crystal	functional	remark	rate constant k(25 °C) per path for descent of the step by hopping [s⁻¹]	rate constant k(100 °C) per path for descent of the step by hopping [s⁻¹]	rate constant k(250 °C) per path for descent of the step by hopping [s⁻¹]	rate constant k(400 °C) per path for descent of the step by hopping [s⁻¹]
single zinc adatom at a close-packed step of W(110)	transition-state theory on PBEsol with r2SCAN+rVV10's prefactor	the same calculation in r2SCAN+rVV10 missed its lab check on barriers	76000	2.4e+06	1.3e+08	1.1e+09